BSE on r2SCAN run on (HF)4(ClF) [Cm] finished: Bethe-Salpeter exciton binding energy E_b of the first Cl 1s absorption peak = 8.2 eV